First-principles data

Compound, Symmetry, Case, Theory, Remark, Result
NiSi, No. 62, "free-standing 1.67 nm thick (001) film, slab of 24 atomic planes cleaved to leave Si 0.59 Å above the underlying Ni plane on each face, conduction along [010] at 300 K", RPBE on rescaled r2SCAN geometries, not checked against measurements; a slightly lower magnetic state may exist, ballistic conductance per width (Fermi level shifted by -0.2 eV) 10.7 G₀/nm; ballistic conductance per width (Fermi level shifted by -0.1 eV) 10.8 G₀/nm; ballistic conductance per width (Fermi level shifted by +0.1 eV) 11.3 G₀/nm; ballistic conductance per width (Fermi level shifted by +0.2 eV) 11.0 G₀/nm
VSi₂, No. 180, "free-standing 0.84 nm thick (0001) film, number of atomic layers: 4, T: 300 K, transport axis: [101̄0]", PBEsol on rescaled r2SCAN geometries, not checked against measurements, ballistic conductance per width (Fermi level shifted by -0.2 eV) 4.84 G₀/nm; ballistic conductance per width (Fermi level shifted by -0.1 eV) 4.94 G₀/nm; ballistic conductance per width (Fermi level shifted by +0.1 eV) 4.91 G₀/nm; ballistic conductance per width (Fermi level shifted by +0.2 eV) 4.48 G₀/nm
Cu, No. 225, "free-standing 3.93 nm thick (100) film, number of atomic layers: 22, T: 300 K, transport axis: [001]", RPBE on rescaled r2SCAN geometries, not checked against measurements, ballistic conductance per width 53.7 G₀/nm; ballistic conductance per cross-sectional area 1.03 ×10¹⁵ S/m²; ratio to the bulk's ballistic conductance per area 0.981; ratio to the bulk's conductivity (at the same constant relaxation time) 0.952
Ir, No. 225, "free-standing 0.68 nm thick (110) film, slab of 5 atomic layers, ordered F adlayer (9.5 atoms/nm²) on the top surface, 300 K, transport along [11̄0]", RPBE on rescaled r2SCAN geometries, not checked against measurements; functionals differ widely on its moments, ballistic conductance per width (Fermi level shifted by -0.2 eV) 10.8 G₀/nm; ballistic conductance per width (Fermi level shifted by -0.1 eV) 11.7 G₀/nm; ballistic conductance per width (Fermi level shifted by +0.1 eV) 12.8 G₀/nm; ballistic conductance per width (Fermi level shifted by +0.2 eV) 11.4 G₀/nm
IrAl, No. 221, "free-standing 0.78 nm thick (111) film, 9 atomic planes, both outermost planes Al, [12̄1] transport at 300 K", PBEsol + non-self-consistent spin-orbit coupling on rescaled r2SCAN geometries, not checked against measurements, ballistic conductance per width 5.41 G₀/nm; ballistic conductance per cross-sectional area 0.539 ×10¹⁵ S/m²; ratio to the bulk's ballistic conductance per area 1.74; ratio to the bulk's conductivity (at the same constant relaxation time) 1.46
TaN, No. 187, "free-standing 0.72 nm thick (0001) film, 5 atomic layers, Ta-terminated on both sides, ordered N adlayer of 6.7 atoms/nm² on the top surface, T = 300 K, transport along [11̄00]", RPBE on rescaled r2SCAN geometries, not checked against measurements, ballistic conductance per width 6.48 G₀/nm; ballistic conductance per cross-sectional area 0.690 ×10¹⁵ S/m²; ratio to the bulk's ballistic conductance per area 16.7; ratio to the bulk's conductivity (at the same constant relaxation time) 13.9
MoP, No. 187, "free-standing 1.43 nm thick (0001) film, 9 atomic planes, both outermost planes Mo, [11̄00] transport at 300 K", RPBE on rescaled r2SCAN geometries, not checked against measurements, ballistic conductance per width 11.1 G₀/nm; ballistic conductance per cross-sectional area 0.600 ×10¹⁵ S/m²; ratio to the bulk's ballistic conductance per area 1.00; ratio to the bulk's conductivity (at the same constant relaxation time) 0.592
Ag, No. 225, "free-standing 1.42 nm thick (111) film, number of atomic layers: 6, T: 300 K, transport axis: [101̄]", PBEsol + non-self-consistent spin-orbit coupling on rescaled r2SCAN geometries, not checked against measurements, ballistic conductance per width (Fermi level shifted by -0.2 eV) 16.6 G₀/nm; ballistic conductance per width (Fermi level shifted by -0.1 eV) 16.5 G₀/nm; ballistic conductance per width (Fermi level shifted by +0.1 eV) 17.0 G₀/nm; ballistic conductance per width (Fermi level shifted by +0.2 eV) 17.4 G₀/nm
RuAl, Pm-3m, "free-standing 3.13 nm thick (100) film, 21 atomic layers, both faces Al-terminated, 300 K, current along [010]", PBEsol + non-self-consistent spin-orbit coupling on rescaled r2SCAN geometries, not checked against measurements, ballistic conductance per width 44.6 G₀/nm; ballistic conductance per cross-sectional area 1.11 ×10¹⁵ S/m²; ratio to the bulk's ballistic conductance per area 0.875; ratio to the bulk's conductivity (at the same constant relaxation time) 0.826
NiAl, No. 221, "free-standing 1.82 nm thick (110) film, slab of 9 atomic layers, ordered O adlayer (8.6 atoms/nm²) on the top surface, 300 K, transport along [11̄0]", PBEsol on rescaled r2SCAN geometries, not checked against measurements, ballistic conductance per width 13.9 G₀/nm; ballistic conductance per cross-sectional area 0.593 ×10¹⁵ S/m²; ratio to the bulk's ballistic conductance per area 0.575; ratio to the bulk's conductivity (at the same constant relaxation time) 0.397; ratio to the clean film's ballistic conductance (along the same crystal direction) 0.655
MoSi₂, No. 139, "free-standing 0.59 nm thick (101) film, 6 atomic planes, both sides ending in Si 0.99 Å above the adjacent Mo plane as cut, ordered O overlayer adsorbed on the upper side at 7.4 atoms nm⁻², current in the [010] direction at 300 K", DFT-r2SCAN, not checked against measurements, ballistic conductance per width (Fermi level shifted by -0.2 eV) 4.81 G₀/nm; ballistic conductance per width (Fermi level shifted by -0.1 eV) 6.14 G₀/nm; ballistic conductance per width (Fermi level shifted by +0.1 eV) 4.16 G₀/nm; ballistic conductance per width (Fermi level shifted by +0.2 eV) 3.42 G₀/nm
Rh, No. 225, "free-standing 0.66 nm thick (111) film, slab of 3 atomic layers, ordered O adlayer (8 atoms/nm²) on the top surface, 300 K, transport along [101̄]", RPBE on rescaled r2SCAN geometries, not checked against measurements; functionals differ widely on its moments, ballistic conductance per width 12.0 G₀/nm; ballistic conductance per cross-sectional area 1.39 ×10¹⁵ S/m²; ratio to the bulk's ballistic conductance per area 0.614; ratio to the bulk's conductivity (at the same constant relaxation time) 0.346; share of the ballistic conductance in the majority spin channel 52 %; ratio to the clean film's ballistic conductance (along the same crystal direction) 0.684